Computed values

| crystal | symmetry | case | method | work function [eV] |
|---|---|---|---|---|
| NbInS<sub>2</sub> | - | (11-20)-oriented film, ca. 8 Å thick, outermost niobium exchanged for tantalum | HSE06 hybrid DFT | 4.05 |
| tetragonal Ti<sub>4</sub>Ru<sub>5</sub>Ge (101) | #123 | film thickness 9.0 Å | HSE06 hybrid DFT | 3.56 |
| hexagonal Y<sub>3</sub>NiAl<sub>3</sub>Ge<sub>2</sub> (10-10) | #189 | film thickness 17.9 Å | HSE12s | 3.01 |
| tetragonal Pt<sub>3</sub>Ag<sub>2</sub> (101) | #139 | film thickness 8.3 Å | GGA-PBEsol | 4.99 |